{"compound": "amorphous In-Zn-O with In:Zn = 1:5", "system": "O atom (bonded to 2 In and 3 Zn at 1.99 to 2.34 Å), pristine structure from quench run 5", "method": "HSE06 on r2SCAN geometries", "remark": "such values missed their lab check; a learned potential made the glass; the sign means little, as η is near 1", "oxygen-17 quadrupolar coupling C_Q [MHz]": 1.19}
{"compound": "amorphous Ga-Zn-O with Ga:Zn = 1:2", "system": "O atom (bonded to 1 Ga and 3 Zn; 3.25 Å from the defect) at interstitial H (charge +1; as a hydroxyl; nearest metals Zn at 2.2 Å, Ga at 2.5 Å, Zn at 2.5 Å, Zn at 2.9 Å and Ga at 3.0 Å)", "method": "HSE06 on r2SCAN geometries", "remark": "such values missed their lab check; a learned potential made the glass", "oxygen-17 quadrupolar coupling C_Q [MHz]": -1.94}
{"compound": "amorphous In-Ga-Zn-O (In:Ga:Zn = 5:1:3)", "system": "O atom (bonded to 3 In and 1 Zn; 2.79 Å from the defect) at interstitial H (charge +1; as a hydroxyl; nearest metals Zn at 2.3 Å, Zn at 2.4 Å, Zn at 2.6 Å, In at 2.8 Å and Zn at 3.0 Å)", "method": "LAK on r2SCAN geometries", "remark": "such values missed their lab check; a learned potential made the glass", "oxygen-17 quadrupolar coupling C_Q [MHz]": 1.73}
{"compound": "amorphous Ga-Zn-O with Ga:Zn = 2:1", "system": "O atom (bonded to 2 Ga and 1 Zn at 1.84 to 1.93 Å), pristine structure from quench run 5", "method": "HSE06 on r2SCAN geometries", "remark": "such values missed their lab check; a learned potential made the glass", "oxygen-17 quadrupolar coupling C_Q [MHz]": 4.58}
{"compound": "amorphous In-Ga-O with In:Ga = 1:5", "system": "O atom (bonded to 2 In and 1 Ga; 2.81 Å from the defect) at an O vacancy holding one H (charge -1; as H on metal; the missing O was bonded to 3 Ga; nearest metals Ga at 2.0 Å, Ga at 2.2 Å, Ga at 2.2 Å, Ga at 3.4 Å and In at 3.5 Å)", "method": "r2SCAN", "remark": "such values missed their lab check; a learned potential made the glass; it may ionize in a larger cell; metals trap two of the electrons, and in HSE06 such forms are almost never as stable as charge +1", "oxygen-17 quadrupolar coupling C_Q [MHz]": 5.33, "electric-field-gradient (EFG) asymmetry η": 0.68}
{"compound": "amorphous In-Zn oxide (In:Zn = 2:1)", "system": "O atom (bonded to 2 In and 2 Zn at 1.95 to 2.26 Å), defect-free, quenched sample 3", "method": "r2SCAN", "remark": "such values missed their lab check; a learned potential made the glass; the sign means little, as η is near 1", "oxygen-17 quadrupolar coupling C_Q [MHz]": 2.80, "electric-field-gradient (EFG) asymmetry η": 0.92}
{"compound": "amorphous Ga-Zn-O with Ga:Zn = 1:1", "system": "O atom (bonded to 2 Ga and 1 Zn; 2.69 Å from the defect) at an O vacancy holding two H (charge 0; as two H on metals; the missing O was bonded to 2 Ga and 1 Zn; nearest metals Ga at 1.8 Å, Ga at 2.1 Å, Zn at 2.1 Å, Ga at 3.5 Å and Zn at 3.7 Å)", "method": "HSE06 on r2SCAN geometries", "remark": "such values missed their lab check; a learned potential made the glass", "oxygen-17 quadrupolar coupling C_Q [MHz]": 4.54}
{"compound": "amorphous In-Ga-O with In:Ga = 1:2", "system": "O atom (bonded to 1 In and 2 Ga at 1.87 to 2.11 Å), pristine structure from quench run 7", "method": "HSE06 on r2SCAN geometries", "remark": "such values missed their lab check; a learned potential made the glass", "oxygen-17 quadrupolar coupling C_Q [MHz]": 5.43}
{"compound": "amorphous In-Ga-Zn oxide (In:Ga:Zn = 3:1:1)", "system": "O atom (bonded to 2 In and 1 Zn; 3.18 Å from the defect) at interstitial H (charge +1; as a hydroxyl; nearest metals In at 2.6 Å, In at 2.6 Å, In at 2.6 Å, Ga at 2.7 Å and In at 2.8 Å)", "method": "LAK on r2SCAN geometries", "remark": "such values missed their lab check; a learned potential made the glass; includes a lasting rearrangement of the glass", "oxygen-17 quadrupolar coupling C_Q [MHz]": 4.69}
{"compound": "glassy In2O3", "system": "O atom (bonded to 4 In; 2.94 Å from the defect) at interstitial H (charge +1; as a hydroxyl; nearest metals In at 2.5 Å, In at 2.6 Å, In at 2.6 Å, In at 3.0 Å and In at 3.4 Å)", "method": "LAK on r2SCAN geometries", "remark": "such values missed their lab check; a learned potential made the glass", "oxygen-17 quadrupolar coupling C_Q [MHz]": -1.87}
{"compound": "amorphous In-Zn-O with In:Zn = 5:1", "system": "O atom (bonded to 4 In; 3.45 Å from the defect) at interstitial H (charge -1; as a hydroxyl; nearest metals Zn at 2.5 Å, In at 2.6 Å, In at 2.6 Å, In at 2.7 Å and In at 3.1 Å)", "method": "HSE06 on r2SCAN geometries", "remark": "such values missed their lab check; a learned potential made the glass; it may ionize in a larger cell; metals trap two of the electrons, and in HSE06 such forms are almost never as stable as charge +1; includes a lasting rearrangement of the glass", "oxygen-17 quadrupolar coupling C_Q [MHz]": 2.44}
{"compound": "amorphous In-Ga-Zn-O (In:Ga:Zn = 3:2:1)", "system": "O atom (bonded to 2 In and 2 Zn; 3.62 Å from the defect) at interstitial H (charge +1; as a hydroxyl; nearest metals In at 2.4 Å, In at 2.6 Å, Ga at 3.0 Å, In at 3.1 Å and In at 3.3 Å)", "method": "r2SCAN", "remark": "such values missed their lab check; a learned potential made the glass; the sign means little, as η is near 1", "oxygen-17 quadrupolar coupling C_Q [MHz]": 1.49, "electric-field-gradient (EFG) asymmetry η": 1}
{"compound": "amorphous In-Ga-Zn-O (In:Ga:Zn = 5:1:6)", "system": "O atom (bonded to 3 In and 1 Ga; 3.12 Å from the defect) at interstitial H (charge +1; as a hydroxyl; nearest metals In at 2.6 Å, Zn at 2.7 Å, In at 2.8 Å, In at 2.8 Å and Ga at 2.9 Å)", "method": "HSE06 on r2SCAN geometries", "remark": "such values missed their lab check; a learned potential made the glass", "oxygen-17 quadrupolar coupling C_Q [MHz]": -1.92}
{"compound": "amorphous Ga-Zn-O with Ga:Zn = 1:5", "system": "O atom (bonded to 1 Ga and 2 Zn at 1.84 to 1.94 Å), pristine structure from quench run 3", "method": "HSE06 on r2SCAN geometries", "remark": "such values missed their lab check; a learned potential made the glass; the sign means little, as η is near 1", "oxygen-17 quadrupolar coupling C_Q [MHz]": -4.49}
{"compound": "amorphous In-Zn-O with In:Zn = 1:3", "system": "O atom (bonded to 4 Zn; 2.85 Å from the defect) at interstitial H (charge +1; as a hydroxyl; nearest metals Zn at 2.3 Å, In at 2.5 Å, In at 2.5 Å, In at 2.7 Å and In at 2.8 Å)", "method": "r2SCAN", "remark": "such values missed their lab check; a learned potential made the glass", "oxygen-17 quadrupolar coupling C_Q [MHz]": -1.51, "electric-field-gradient (EFG) asymmetry η": 0.73}
{"compound": "amorphous In-Ga-O with In:Ga = 1:1", "system": "O atom (bonded to 2 In and 1 Ga; 2.82 Å from the defect) at interstitial H (charge -1; as a hydroxyl; nearest metals Ga at 2.4 Å, In at 2.5 Å, In at 2.6 Å, Ga at 2.6 Å and Ga at 2.8 Å)", "method": "HSE06 on r2SCAN geometries", "remark": "such values missed their lab check; a learned potential made the glass; it may ionize in a larger cell; metals trap two of the electrons, and in HSE06 such forms are almost never as stable as charge +1; includes a lasting rearrangement of the glass", "oxygen-17 quadrupolar coupling C_Q [MHz]": 5.53}
{"compound": "amorphous Ga-Zn-O with Ga:Zn = 5:1", "system": "O atom (bonded to 1 Ga and 2 Zn; 3.58 Å from the defect) at an O vacancy (charge 0; the missing O was bonded to 3 Ga and 1 Zn; nearest metals Ga at 1.4 Å, Ga at 1.8 Å, Zn at 2.6 Å, Ga at 2.8 Å and Ga at 3.5 Å)", "method": "r2SCAN", "remark": "such values missed their lab check; a learned potential made the glass; includes a lasting rearrangement of the glass", "oxygen-17 quadrupolar coupling C_Q [MHz]": 5.04, "electric-field-gradient (EFG) asymmetry η": 0.60}
{"compound": "glassy Ga2O3", "system": "O atom (bonded to 3 Ga; 3.69 Å from the defect) (the higher in coupling of 2 such) at interstitial H (charge -1; as H on metal; nearest metals Ga at 1.5 Å, Ga at 2.6 Å, Ga at 3.4 Å, Ga at 3.4 Å and Ga at 3.5 Å)", "method": "HSE06 on r2SCAN geometries", "remark": "such values missed their lab check; a learned potential made the glass; usually not the lowest form at this charge", "oxygen-17 quadrupolar coupling C_Q [MHz]": 6.54}
{"compound": "amorphous In-Ga-O with In:Ga = 2:1", "system": "O atom (bonded to 2 In and 1 Ga; 2.98 Å from the defect) at an O vacancy holding one H (charge -1; as H on metal; the missing O was bonded to 2 In and 1 Ga; nearest metals Ga at 1.8 Å, In at 2.0 Å, In at 2.4 Å, In at 3.4 Å and In at 3.5 Å)", "method": "HSE06 on r2SCAN geometries", "remark": "such values missed their lab check; a learned potential made the glass; it may ionize in a larger cell; metals trap two of the electrons, and in HSE06 such forms are almost never as stable as charge +1; includes a lasting rearrangement of the glass", "oxygen-17 quadrupolar coupling C_Q [MHz]": 4.07}
{"compound": "amorphous In-Ga-Zn-O (In:Ga:Zn = 3:1:2)", "system": "O atom (of a hydroxyl; neighbours Zn at 2.09 Å (which has 5 O), In at 2.21 Å (6 O), In at 2.39 Å (6 O); H at 0.972 Å; 0.97 Å from the defect) at interstitial H (charge -1; as a hydroxyl; nearest metals In at 2.5 Å, In at 2.6 Å, Zn at 2.6 Å, Zn at 2.7 Å and Zn at 2.7 Å)", "method": "r2SCAN", "remark": "such values missed their lab check; a learned potential made the glass; metals trap two of the electrons, and in HSE06 such forms are almost never as stable as charge +1; includes a lasting rearrangement of the glass", "oxygen-17 quadrupolar coupling C_Q [MHz]": -5.56, "electric-field-gradient (EFG) asymmetry η": 0.80}
{"compound": "amorphous In-Ga-Zn oxide (In:Ga:Zn = 2:1:3)", "system": "O atom (bonded to 2 In and 1 Zn; 1.63 Å from the defect) at interstitial H (charge -1; as a hydroxyl; nearest metals Ga at 2.3 Å, In at 2.7 Å, Zn at 2.7 Å, In at 2.9 Å and In at 3.0 Å)", "method": "r2SCAN", "remark": "such values missed their lab check; a learned potential made the glass; the structure isn't a minimum in HSE06; it may ionize in a larger cell; metals trap two of the electrons, and in HSE06 such forms are almost never as stable as charge +1", "oxygen-17 quadrupolar coupling C_Q [MHz]": 3.34, "electric-field-gradient (EFG) asymmetry η": 0.84}
{"compound": "amorphous In-Ga-O with In:Ga = 3:1", "system": "O atom (bonded to 3 In; 2.76 Å from the defect) at an O vacancy with one H 2.6 Å away (charge -1; as H on metal; the missing O was bonded to 3 In; the metals nearest to the vacant site are In at 1.6 Å, In at 2.2 Å, In at 2.5 Å, In at 2.8 Å and Ga at 3.0 Å)", "method": "LAK on r2SCAN geometries", "remark": "such values missed their lab check; a learned potential made the glass; it may ionize in a larger cell; metals trap two of the electrons, and in HSE06 such forms are almost never as stable as charge +1", "oxygen-17 quadrupolar coupling C_Q [MHz]": 4.90}
{"compound": "amorphous In-Ga-Zn-O (In:Ga:Zn = 1:2:1)", "system": "O atom (bonded to 1 In, 2 Ga and 1 Zn at 1.94 to 2.10 Å) (the higher in coupling of 2 such), pristine structure from quench run 8", "method": "r2SCAN", "remark": "such values missed their lab check; a learned potential made the glass; the sign means little, as η is near 1", "oxygen-17 quadrupolar coupling C_Q [MHz]": -2.07, "electric-field-gradient (EFG) asymmetry η": 0.99}
{"compound": "amorphous In-Ga-Zn oxide (In:Ga:Zn = 4:1:1)", "system": "O atom (of a hydroxyl; neighbours In at 2.23 Å (which has 5 O), In at 2.24 Å (6 O), In at 2.27 Å (6 O); H at 0.987 Å; 0.99 Å from the defect) at two interstitial H from a split H2 (charge 0; as one H on metal and a hydroxyl; the metals nearest to either H are In at 1.8 Å, In at 2.6 Å, In at 2.6 Å, In at 2.6 Å and In at 2.7 Å)", "method": "LAK on r2SCAN geometries", "remark": "such values missed their lab check; a learned potential made the glass", "oxygen-17 quadrupolar coupling C_Q [MHz]": -4.92, "electric-field-gradient (EFG) asymmetry η": 0.53}
{"compound": "amorphous In-Ga-Zn-O (In:Ga:Zn = 1:3:6)", "system": "O atom (bonded to 1 Ga and 3 Zn; 3.09 Å from the defect) (the lower in coupling of 2 such) at an O vacancy (charge 0; the missing O was bonded to 1 Ga and 3 Zn; nearest metals Zn at 1.4 Å, Ga at 1.6 Å, Zn at 2.4 Å, Zn at 2.6 Å and Zn at 3.3 Å)", "method": "LAK on r2SCAN geometries", "remark": "such values missed their lab check; a learned potential made the glass; includes a lasting rearrangement of the glass", "oxygen-17 quadrupolar coupling C_Q [MHz]": -1.86}
{"compound": "low-density amorphous InGaZnO4 (5.24 g/cm³)", "system": "O atom (bonded to 1 In and 2 Ga; 2.74 Å from the defect) at an O vacancy with one H 2.4 Å away (charge -1; as H on metal; the missing O was bonded to 1 Ga and 2 Zn; the metals nearest to the vacant site are Zn at 1.5 Å, Ga at 1.6 Å, Zn at 1.6 Å, Zn at 3.5 Å and Ga at 3.6 Å)", "method": "HSE06 on r2SCAN geometries", "remark": "such values missed their lab check; a learned potential made the glass; metals trap two of the electrons, and in HSE06 such forms are almost never as stable as charge +1", "oxygen-17 quadrupolar coupling C_Q [MHz]": 5.88}
{"compound": "amorphous In-Ga-Zn-O (In:Ga:Zn = 1:3:2)", "system": "O atom (bonded to 2 Ga and 1 Zn; 3.19 Å from the defect) at an O vacancy (charge 0; the missing O was bonded to 1 In and 2 Ga; nearest metals Ga at 1.8 Å, In at 1.8 Å, Ga at 2.8 Å, Ga at 3.3 Å and Zn at 3.3 Å)", "method": "HSE06 on r2SCAN geometries", "remark": "such values missed their lab check; a learned potential made the glass; the sign means little, as η is near 1", "oxygen-17 quadrupolar coupling C_Q [MHz]": -3.91}
{"compound": "amorphous In-Zn oxide (In:Zn = 1:1)", "system": "O atom (bonded to 3 In and 1 Zn; 1.84 Å from the defect) at interstitial H (charge -1; as a hydroxyl; nearest metals Zn at 2.5 Å, Zn at 2.7 Å, In at 2.8 Å, In at 2.8 Å and In at 3.0 Å)", "method": "LAK on r2SCAN geometries", "remark": "such values missed their lab check; a learned potential made the glass; it may ionize in a larger cell; metals trap two of the electrons, and in HSE06 such forms are almost never as stable as charge +1", "oxygen-17 quadrupolar coupling C_Q [MHz]": -1.77}
{"compound": "amorphous In-Ga-Zn oxide (In:Ga:Zn = 2:1:2)", "system": "O atom (bonded to 3 In and 1 Zn at 2.02 to 2.24 Å), defect-free, quenched sample 6", "method": "r2SCAN", "remark": "such values missed their lab check; a learned potential made the glass", "oxygen-17 quadrupolar coupling C_Q [MHz]": 2.45, "electric-field-gradient (EFG) asymmetry η": 0.31}
{"compound": "amorphous In-Zn-O with In:Zn = 1:2", "system": "O atom (neighbours Zn at 1.86 Å (which has 4 O), In at 2.04 Å (6 O), In at 2.17 Å (5 O); 2.55 Å from the defect) at interstitial H (charge -1; as H on metal; nearest metals In at 1.9 Å, In at 2.0 Å, Zn at 2.8 Å, In at 2.9 Å and Zn at 3.1 Å)", "method": "r2SCAN", "remark": "such values missed their lab check; a learned potential made the glass; usually not the lowest form at this charge", "oxygen-17 quadrupolar coupling C_Q [MHz]": 4.34, "electric-field-gradient (EFG) asymmetry η": 0.55}